| Crystal | Symmetry | Method | Interband ε2 (0.5 eV) | Interband ε2 (0.75 eV) | Interband ε2 (1 eV) | Interband ε2 (1.25 eV) | Interband ε2 (1.5 eV) | Interband ε2 (2 eV) |
|---|---|---|---|---|---|---|---|---|
| In3Pt2Y2 | C2/m | r2SCAN | 57 | 43 | 39 | 29 | 26 | 16 |